SCAN gives RbCuTiPN (space group Pmm2) (remark: doubtful: it includes the strain energy of another functional's geometry) an E_mix (ref. RbCuTiN2 and RbCuTiP2, both P-4m2) of 17.43 meV per atom.